Computed values

Within r²SCAN+U shifted to the HSE06 gap, VCu2Ba2F12 (space group No. 2) is found to have a refractive index at long wavelengths of 1.62, an electronic permittivity of 2.64, a refractive index at 589 nm of 1.66, a birefringence at long wavelengths of 0.064, a birefringence at 589 nm of 0.109 and a Abbe number of 16. Within r²SCAN+rVV10, Sr3Y2UP6 (space group C2/m) is found to have a mean Bader basin volume (Sr) of 19.1 Å³, a mean Bader basin volume (Y) of 15.4 Å³, a mean Bader basin volume (U) of 19.3 Å³ and a mean Bader basin volume (P) of 32.6 Å³. ScZr3Ir4 (space group Pmmm) was studied in r2SCAN, where its bulk modulus equals 196 GPa. ordered Ta0.5Nb0.5Ir (space group No. 123) was studied in r2SCAN, where its formation energy equals -0.62 eV/atom. GaPt3Ca2Si4 (space group No. 115) was studied in r2SCAN, where its mean Bader charge (Ca) equals 1.42 e, its mean Bader charge (Pt) equals -1.88 e, its mean Bader charge (Ga) equals 0.21 e and its mean Bader charge (Si) equals 0.65 e. Pt5Pd4Sc4 (space group No. 87) was studied in r2SCAN, where its formation energy equals -1.03 eV/atom. Zr4CuSe4S4 (space group No. 216) was studied in r2SCAN, where its elastic constant (C11) equals 99.1 GPa, its elastic constant (C12) equals 46.5 GPa and its elastic constant (C44) equals 38.2 GPa. Within r²SCAN+rVV10, NaTlAgCl3 (space group P21/m) is found to have an electron effective mass of 0.80 m_e. Within r2SCAN, WMo (space group P4/nmm) is found to have an elastic constant (C11) of 521 GPa, an elastic constant (C12) of 189 GPa, an elastic constant (C13) of 183 GPa, an elastic constant (C33) of 526 GPa, an elastic constant (C44) of 128 GPa and an elastic constant (C66) of 129 GPa. Within r2SCAN, Ca2Ir4GeSi3 (space group P-4m2) is found to have a field gradient Vzz (Ca) of 1.36 ×10²¹ V/m², a field gradient's asymmetry (Ca) of 0.17, a quadrupole coupling size (Ca) of 1.34 MHz, a highest NQR line (Ca) of 0.287 MHz, a field gradient Vzz (Ge) of -5.37 ×10²¹ V/m² and a field gradient's asymmetry (Ge) of 0.00. MgSrSe2 (space group No. 166) was studied in r²SCAN+rVV10, where its bulk over shear modulus equals 1.73, its longitudinal sound speed equals 4.69 km/s, its transverse sound speed equals 2.68 km/s, its mean sound speed equals 2.98 km/s, its Debye temperature equals 303 K and its minimum lattice thermal conductivity equals 0.65 W/(m K). Within r2SCAN, AlBeB (space group No. 216) is found to have a shear modulus of 142 GPa, a Young's modulus of 322 GPa, a Poisson ratio of 0.13, a density of 2.56 g/cm³, a hydrostatic bulk modulus of 146 GPa and a universal anisotropy index of 0.24. GaPdLaN (space group No. 129) was studied in r2SCAN, where its unscreened plasma energy of free electrons equals 4.31 eV, its least unscreened plasma energy over polarisations equals 3.83 eV, its lowest plasmon equals 10.41 eV, its sunlight absorbed by an opaque piece equals 57 %, its daylight through a 10 nm film equals 57 % and its width of hyperbolic range equals 0.00 eV. CaPdGaSn (space group R3m) was studied in r2SCAN, where its field gradient Vzz (Ca) equals -1.28 ×10²¹ V/m², its field gradient's asymmetry (Ca) equals 0.00, its quadrupole coupling size (Ca) equals 1.26 MHz, its highest NQR line (Ca) equals 0.270 MHz, its field gradient Vzz (Pd) equals 3.57 ×10²¹ V/m² and its field gradient's asymmetry (Pd) equals 0.00. Ta5ZrC6 (space group No. 12) was studied in r2SCAN, where its bulk modulus equals 321 GPa. Mg5Sc2Y (space group No. 139) was studied in r2SCAN, where its bulk modulus equals 46 GPa.